Computed values

Calculations on the reaction Al(N(CH3)2)3* → Al(N(CH3)2)2* + N(CH3)2* on Al-terminated RuAl(100) precovered with 16.1 O per nm² (1.61 nm² cell) with harmonic transition-state theory on optB88-vdW//rev-vdW-DF2 (remark: the same calculation in rev-vdW-DF2 missed its lab check on clean surfaces' barriers; the surface itself rearranges; counts from the reactant's rearranged layer; the top may be too high, as its layer is in a higher form than the reactant's; may include a further rebuilding of the surface; any barrier to entering the layer is left out; only an estimate, as no saddle converged; may be too fast, as any rise to the separated fragments isn't counted) yield a log10 of the probability of reaction per impinging gas molecule at 300 °C, provided the layer does not block it of 0.0.
With r2SCAN ΔSCF on r2SCAN+rVV10 geometries, we obtain for an O atom (bonded to C, and to Al of the surface) of intact adsorbed COS on clean α-Al2O3(0001) (at a coverage of 0.73/nm²) (remark: not checked against measurements) a ΔBE(O 1s) vs. O bonded to C in COS(g) of -2.48 eV, an initial-state component of the O 1s binding energy shift with respect to O bound to C in gaseous COS of -1.14 eV and a final-state contribution to the O 1s core-level shift relative to O bonded to C in gas-phase COS of -1.34 eV.
Calculations on the Cl_O–V_O complex in monoclinic zirconium oxide (P21/c) (charge +2, spin 1/2, on the O site with 3 Zr at a mean 2.09 Å and the O site with 3 Zr at a mean 2.09 Å, about C1 symmetry, nucleus: Zr with 6 O at 2.05 to 2.27 Å, with the most spin) with HSE06 hybrid DFT (remark: hardly checked against measurements for such a metal; the orbital term is left out, and may be large; the isotropic part lacks core polarization) yield a Zr-91 spin-dipolar hyperfine constant A_dip (A∥ = A_iso + 2A_dip) of -12.7 MHz.
Calculations on a Zn atom (bonded to 4 O; 3.23 Å from the defect) at an O vacancy (charge 0; the missing O was bonded to 1 In, 1 Ga and 1 Zn; nearest metals Zn at 2.1 Å, In at 2.3 Å, Ga at 2.5 Å, Ga at 2.6 Å and Zn at 3.2 Å) in amorphous In-Ga-Zn oxide (In:Ga:Zn = 3:2:1) with r2SCAN meta-GGA (remark: not checked against measurements; a learned potential made the glass; with the core hole its sign may differ) yield an initial-state Zn 1s core-level binding energy shift relative to the Zn average in the defect-free film of -0.18 eV and an initial-state Zn 1s core-level binding energy shift relative to the same atom in the defect-free structure of -0.17 eV.
With r2SCAN+rVV10, we obtain for Ru impurity at the coincidence-matched Rh(111)/bilayer-graphene heterointerface (interfacial area of 0.81 nm² per solute, 13:16 surface-cell matching, rotated 13.9°, strains of -1.6% and -1.6% applied to the graphene) (remark: not checked against measurements; an idealized interface, with no sites tried inside the graphene; the host has moments that may be an artifact) a free-surface segregation energy from a substitutional site in bulk Rh (negative if bound) (solute on the graphene fracture surface) of 5.38 eV.
Calculations on an O atom (bonded to 2 In and 2 Zn at 2.00 to 2.18 Å) in amorphous oxide of In and Zn in the atomic ratio 1:2 (defect-free, melt-quenched sample 6) with r2SCAN meta-GGA (remark: such values missed their lab check; a learned potential made the glass) yield an oxygen-17 quadrupolar coupling C_Q of -3.27 MHz and an EFG tensor asymmetry of 0.67.
Calculations on Mo(N(CH3)2)4/Si3H8 thermal ALD of Mo5Si3 on Si-terminated Mo5Si3(110) (doses: 10 Pa for 2 s then 100 Pa for 10 s, with 5 s purges) with a mean-field microkinetic model on rev-vdW-DF2 (worse than guessing on published processes) (remark: this model missed its lab check; growth from the precursor alone may be false; the model has no sink for the precursor's carbon, so any that stays limits growth; saturation is unsure, as dense layers rebuild the surface; no growth of Mo5Si3, with solid C favoured; that may be false, as this functional puts deposition too far uphill; the precursor alone deposits more if its residues can form a compound; not yet steady) yield a net growth per cycle (GPC) of Mo at 300 °C of 0.046 atoms/nm², a net growth per cycle (GPC) of Si at 300 °C of 0.091 atoms/nm², a net growth per cycle (GPC) of Mo at 400 °C of 0.11 atoms/nm² and a net growth per cycle (GPC) of Si at 400 °C of 0.21 atoms/nm².
Calculations on a complex of substitutional vanadium on the Si site and a C interstitial in 4H-carborundum (4H polytype, charge -1, on the Si site with 4 C at 1.88 to 1.89 Å and the C site with 4 Si at 1.89 Å, atom: C with 1 C at 1.39 Å and 1 V at 1.63 Å, part of the defect) with r2SCAN meta-GGA yield a ground-state partial charge on carbon from Bader analysis of -0.75 e.
With r2SCAN meta-GGA, we obtain for an W atom inserted into amorphous Si2N2O (charge state q = +2, lowest-energy site per supercell, averaged over supercells) (remark: a learned potential made the glass; the guest binds to a flaw of the glass in some cells) an atoms-in-molecules (AIM) charge on W of 1.79 e and a net magnetic moment (spin) of 1.3 Bohr magnetons.
Calculations on the reaction Si-O + HCl → Si-Cl + H-O of one molecule with one Si-O bond in amorphous SiO2 of low density (at one 1.63 Å bond picked as typical, with the attacked Si bonded to 4 O, and the leaving O to 2 Si at an angle of 127° to the bond, at the transition state) with r2SCAN+rVV10 (remark: the glass is a bond-switching model) yield a q_Bader(attacked Si) of 3.18 e, a Bader charge on the leaving O atom of -1.50 e, a Bader charge of the molecule-derived Cl of -0.73 e and a Bader charge q(H) of the transferred atom of 0.67 e.
Calculations on the Ga_As–Ga_As complex in zinc blende gallium monoarsenide (charge 0, spin 1, about Cs symmetry, nucleus: Ga with 4 As at 2.45 to 2.47 Å, 6.13 Å from the atom with the most spin) with HSE06 hybrid DFT (remark: the ground state is unsure) yield a net spin within the atom's Voronoi cell of 0.039 electrons, a s-orbital spin population in the atom's PAW sphere of 0.004 electrons, a p-projected spin magnetization within the atom's PAW sphere of 0.027 electrons and a d-projected spin magnetization within the atom's PAW sphere of 0.007 electrons.
With HSE06 hybrid DFT, we obtain for the Ba_Ga defect in zinc blende gallium monophosphide (F-43m) (remark: not checked against measurements) a max. stable charge state q of 1 e and a lowest value of q among the stable charge states of -1 e.